DFT results

[PET-MAD-S 1.6 (machine-learned potential)] Ta7V6 in R-3m, #166, (10-11) surface, d_slab = 8.6 Å: surface energy = 2.84 J/m2